With DFT-r2SCAN, we obtain for H at an interstitial site complexed with As at the N position in hexagonal gallium(III) nitride (charge -1, atom: Ga with 1 H at 1.61 Å, 3 N at 1.99 to 2.00 Å and 1 As at 2.30 Å, 1.6 Å from the defect) a Bader charge of Ga (ground state) of 1.44 e and a change in the Bader charge of Ga (from the perfect crystal) of -0.17 e.